{"compound": "K5Hf3Ti4Te14", "space_group": "P-3m1", "method": "r2SCAN meta-GGA", "remark": "the magnetic order is undecided", "largest atomic magnetic moment [μB]": 0.99, "magnetization [T]": 0.05, "abs((N_↑ − N_↓)/(N_↑ + N_↓)) at EF [%]": 64, "energy change from FM to the most stable non-FM ordering [meV per magnetic atom]": 0.0}
{"compound": "InTi₂RuO₅ (indium titanium ruthenium oxide)", "space_group": "Cmcm", "method": "r2SCAN+U", "largest atomic magnetic moment [μB]": 0.38, "magnetization [T]": 0.01, "abs((N_↑ − N_↓)/(N_↑ + N_↓)) at EF [%]": 45, "energy change from FM to the most stable non-FM ordering [meV per magnetic atom]": -6}
{"compound": "copper(III) oxide", "space_group": "R3̄c", "method": "r2SCAN+U+rVV10", "largest atomic magnetic moment [μB]": 0.89, "magnetization [T]": 0.00, "energy change from FM to the most stable non-FM ordering [meV per magnetic atom]": -104}
{"compound": "CrTiF₈ (chromium titanium fluoride)", "space_group": "P1̄", "method": "r2SCAN+U+rVV10", "remark": "the magnetic order is undecided", "largest atomic magnetic moment [μB]": 1.55, "magnetization [T]": 0.05, "energy change from FM to the most stable non-FM ordering [meV per magnetic atom]": -2}
{"compound": "Cu₅O₄ (copper oxide)", "space_group": "P4/mbm", "method": "r2SCAN+U", "largest atomic magnetic moment [μB]": 0.63, "magnetization [T]": 0.00, "energy change from FM to the most stable non-FM ordering [meV per magnetic atom]": -35}
{"compound": "Ca3RhBi3", "space_group": "Immm", "method": "r2SCAN meta-GGA", "remark": "the magnetic order is undecided", "largest atomic magnetic moment [μB]": 0.49, "magnetization [T]": 0.03, "abs((N_↑ − N_↓)/(N_↑ + N_↓)) at EF [%]": 18, "energy change from FM to the most stable non-FM ordering [meV per magnetic atom]": 0.0}
{"compound": "U₄Co₃Ni intermetallic", "space_group": "Pmm2", "method": "r2SCAN meta-GGA", "remark": "the magnetic order is undecided", "largest atomic magnetic moment [μB]": 0.41, "magnetization [T]": 0.00, "abs((N_↑ − N_↓)/(N_↑ + N_↓)) at EF [%]": 0.00, "energy change from FM to the most stable non-FM ordering [meV per magnetic atom]": -1}
{"compound": "Ni₂InAlO₅ (nickel indium aluminum oxide)", "space_group": "C2/m", "method": "HSE06 hybrid DFT", "remark": "the magnetic order is undecided", "largest atomic magnetic moment [μB]": 1.73, "magnetization [T]": 0.00, "energy change from FM to the most stable non-FM ordering [meV per magnetic atom]": -49}